LaRhP (I41md): theory against experiment

### Lattice constant a
| source | value | notes |
|---|---|---|
| experiment | 4.185 Å | - |
| r2SCAN | 4.144 Å | calculated |
| PBEsol | 4.1 Å | calculated |